B_N-B_N in hexagonal BN (at the measured lattice, charge -1, spin 1/2, about Cs symmetry, nucleus: B with 1 N at 1.38 Å and 2 B at 1.56 Å, 1.56 Å from the atom with the most spin) was studied in HSE06 hybrid DFT (remark: in a test radical the isotropic part was over 25% off the all-electron value), where its boron-11 hyperfine tensor eigenvalue closest to zero equals -0.35 MHz, its principal ¹¹B hyperfine coupling constant with the second-largest absolute value equals -15.3 MHz, its largest-magnitude principal value of the ¹¹B hyperfine tensor equals -24.9 MHz and its core-polarization contribution to the ¹¹B isotropic hyperfine coupling constant equals -3.44 MHz.